DFT results

crystal  symmetry  case  theory  remark  result
MoNb2O8  #35  -  PET-OMAD-S (machine-learned potential)  -  lowest optical phonon at the zone centre (negative if imaginary) -272.3 cm⁻¹
Ga2CuIr2FeTi2  #82  -  optPBE-vdW  doubtful: it includes the strain energy of another functional's geometry  formation energy -0.52 eV/atom
Li2SrGeS3Se  Cm  -  PET-OMat-S (machine-learned potential)  -  shear modulus (Hill average) 21.45 GPa; Young's modulus (Hill average) 54.32 GPa; Poisson's ratio (Hill average) 0.266; longitudinal speed of sound in a polycrystal 4.544 km/s; transverse speed of sound in a polycrystal 2.566 km/s; elastic Debye temperature 302.1 K
Ag3V  #221  -  r2SCAN  -  lattice constant a 4.107 Å; density 8.978 g/cm³; mean distance to the nearest neighbour 2.904 Å
WLuBa2O6  #123  ε_[100] = +1%, uniaxial  r2SCAN  -  density of states within about 0.2 eV of the Fermi level 0.233 states/eV per atom; energy relative to the unstrained cell 0.801 meV/atom; uniaxial stress, positive in tension 2.138 GPa
Li2MoSe4  Fd-3m  -  vdW-DF-C09  without LO-TO splitting  highest zone-center phonon frequency 343 cm-1
ZnLiNaO2  #156  -  vdW-DF  -  volume 11.6 Å³/atom
nitrogen  #194  under 1.5 GPa  r2SCAN+rVV10  -  mean electron effective mass 1.44 m_e
Ag2CdGeS3Te  P1  -  HSE06  -  energy relative to the Cm order 5.574 meV/atom
Zn3SnPb2As3Sb3  Cm  -  optB88-vdW  doubtful: it includes the strain energy of another functional's geometry  formation energy 0.04 eV/atom
Co4TaTi3  #166  -  PET-OMat-S (machine-learned potential)  -  bulk modulus 168 GPa
Sn2MgI6  #12  -  MS-PBEl  doubtful: it includes the strain energy of another functional's geometry  formation energy -0.69 eV/atom
AgH4C2N3Te2  P21/c  -  HSE06+D3(BJ)  -  calculated smallest direct gap 3.273 eV; hole mass (harmonic mean over directions) 1.290 m_e
Sc3AlO  Pm-3m  -  AM05  -  density of states within about 0.2 eV of the Fermi level 0.637 states/eV per atom
SnNbS2Se2  #12  -  HSE06+D3(BJ)  without LO-TO splitting  highest zone-center phonon frequency 331 cm-1
Ni2Y2CGe2  #12  -  vdW-DF2  -  density of states within about 0.2 eV of the Fermi level 0.657 states/eV per atom